Simulation summary

With ωB97M-V/SMD//B3LYP-D4 with 12 explicit outer waters, we obtain for the aqueous equilibrium [PdCl3(H2O)]⁻ + Cl⁻ ⇌ [PdCl4]²⁻ + H2O (remark: this method missed its lab check; the method's mean absolute error on like measurements is 1.8 log units) a decadic logarithm of the complexation constant at 25 °C of -3.4 and a standard free energy of reaction (ΔG°_r, 25 °C) of 19.5 kJ/mol.
Calculations on the aqueous cleavage of the Si-Si bond of Si(SiH3)2(OH)-SiH3 (a cluster model of silicon) by F⁻ (2 further explicit waters, etchant at 1 mol/L, associative path) with r2SCAN-D4/SMD//B3LYP-D4 (remark: this method missed its lab check) yield a Gibbs free energy of activation ΔG‡ at 25 °C for the greatest climb from the reactants or any previously reached minimum of 53.4 kJ/mol and a common logarithm of the transition-state theory (TST) rate per bond per second in 1 molar etchant at 25 °C of 3.4.
With optB88-vdW//r2SCAN+rVV10, we obtain for the reaction [C5H14NSi]* + MoO2Cl2 → Cl* + [C5H14NSi]MoO2Cl* at a full inhibitor layer of (dimethylamino)trimethylsilane (bound by SiMe3(NMe2) → SiC5H14N* + ½ H2; 1.8 per nm²) on bare Pt(111) (1.67 nm² cell) (remark: not checked against measurements; the top may be a constrained point on the way into the layer) a ΔE‡ relative to the separated reactants of -0.27 eV.
With r2SCAN+rVV10//rev-vdW-DF2, we obtain for the reaction Al(CH3)F2* → AlF2* + CH3* on Al-terminated Al3Ta(110) (remark: this method puts whole depositions too far uphill) a reaction energy for separately adsorbed reactants and products of 1.00 eV.
With r2SCAN+rVV10//rev-vdW-DF2, we obtain for RhH(CO) on Rh(111) (remark: the same calculation in rev-vdW-DF2 missed its lab check; the slab's lower magnetic state isn't used) a formation energy referenced to solid Rh and gas-phase CH4, H2O and H2 of 1.49 eV.
With RPBE//rev-vdW-DF2, we obtain for NO adsorbed on Si-terminated NiSi2(111) (remark: the same calculation in rev-vdW-DF2 missed its lab check on binding energies; the surface itself rearranges) an adsorption Gibbs free energy ΔG_ads(T, p) at T = 200 °C and p = 10 Pa, harmonic approximation of 0.32 eV, an adsorption Gibbs free energy ΔG_ads(T, p) at T = 300 °C and p = 10 Pa, harmonic approximation of 0.59 eV and an adsorption Gibbs free energy ΔG_ads(T, p) at T = 400 °C and p = 10 Pa, harmonic approximation of 0.85 eV.
Calculations on isopropoxodimethylaluminium adsorbed on non-crystalline Si3N4 with 4.3 surface NH2 and 4.3 surface NH per square nanometer (1.16 nm² cell, gas at 10 Pa) with transition-state theory on ωB97M-V//r2SCAN+rVV10 (remark: not checked against measurements; one patch of a glass that a learned potential made; the slab has a lower form) yield a lg θeq for molecular adsorption at 250 °C, with no reactions considered of 0.0.
Calculations on [Cu(C2H7NO)(H2O)4]²⁺ + C2H7NO = [Cu(C2H7NO)2(H2O)2]²⁺ + 2 H2O (aqueous) (ligand, in any protonation state: ethanolamine) with ωB97M-V/SMD//B3LYP-D4 with 12 explicit outer waters (remark: this method missed its lab check; the method's mean absolute error on like measurements is 1.8 log units) yield a decadic logarithm of the complexation constant at 25 °C of 6.6 and a standard free energy of reaction (ΔG°_r, 25 °C) of -37.6 kJ/mol.
With rev-vdW-DF2, we obtain for the dissociation of adsorbed CH3C(O)CHC(O)CH2O into adsorbed CH3C(O)CHC(CH2)O and O on Cu(111) a r(C···O) of the scissile bond in the transition structure of 2.26 Å, an absolute value of the transition-state imaginary frequency, frozen slab of 181 1/cm, a net atomic Bader charges summed over the adsorbate in the transition state of -1.70 e and a ΔZPE‡ (forward) of -0.09 eV.
Calculations on WOCl4 on clean Ir(111) (coverage 0.98 per nm², reacted: split into WOCl3 (on Ir) and Cl (on Ir), 1 W-Cl bond opened) with vdW-DF2 (remark: the same calculation in r2SCAN+rVV10 missed its lab check; other products may be lower) yield an energy of reactive adsorption from the gas phase, negative for exothermic adsorption of -1.57 eV.
Calculations on a Si vacancy near the interface of SiO2 on 4H-SiC(11-20) (6.8 Å into the 4H-SiC from interface 2, at a site bonded to 4 C) with HISS (remark: one site in one model; the same calculation in HSE06 missed its lab check) yield a defect effective U parameter centered on charge state -2 of 0.32 eV and a defect effective U parameter centered on charge state -3 of 0.55 eV.
With r2SCAN+rVV10, we obtain for the reaction Ru(EtCp)2 → C14H17Ru* + H* (by C-H scission, on the surface's metal atoms; Ru(EtCp)2 = bis(ethylcyclopentadienyl)ruthenium) at a full inhibitor layer of methanethiol (bound by MeSH → CH3S* + ½ H2; 6.2 per nm²), less one molecule per cell, on bare TiN(100) surface (1.78 nm² cell) a d(C–H) of the reacting pair at the TS of 1.72 Å, a d(H–Ti) of the reacting pair at the TS of 1.77 Å and a d(C–Ti) of the reacting pair at the TS of 2.21 Å.